Simulation summary

Crystal & Theory & Remark & Result \\
\hline
PbHf0.25Ti0.75O3/Y0.5Bi0.5Al0.25Lu0.75O3 on SrTiO3(001) & a dielectric-dependent hybrid with spin–orbit coupling & this method failed a lab check: barrier for electrons & E$_c$(Y$_{0.5}$Bi$_{0.5}$Al$_{0.25}$Lu$_{0.75}$O$_3$) - E$_c$(PbHf$_{0.25}$Ti$_{0.75}$O$_3$) 1.744 eV \\
Zn$_{0.5625}$Mg$_{0.4375}$S$_{0.75}$Te$_{0.25}$/Zn$_{0.0625}$Cd$_{0.375}$Mg$_{0.5625}$S on ZnSe(001) & HSE06 with spin–orbit coupling & - & E$_c$(Zn$_{0.0625}$Cd$_{0.375}$Mg$_{0.5625}$S) - E$_c$(Zn$_{0.5625}$Mg$_{0.4375}$S$_{0.75}$Te$_{0.25}$) -0.428 eV; E$_v$(Zn$_{0.5625}$Mg$_{0.4375}$S$_{0.75}$Te$_{0.25}$) - E$_v$(Zn$_{0.0625}$Cd$_{0.375}$Mg$_{0.5625}$S) 1.143 eV; calculated bandgap of Zn$_{0.5625}$Mg$_{0.4375}$S$_{0.75}$Te$_{0.25}$ 2.605 eV; calculated bandgap of Zn$_{0.0625}$Cd$_{0.375}$Mg$_{0.5625}$S 3.319 eV \\